First-principles data

Bi at the Σ13 (320) symmetric tilt grain boundary about [001] in fcc Cu, one solute per 0.69 nm² of boundary area | r²SCAN (remark: not checked against measurements) | solute segregation energy at the fracture surface, lowest-energy site of both surfaces, relative to a substitutional site in bulk Cu (negative means attraction to the surface): -3.29 eV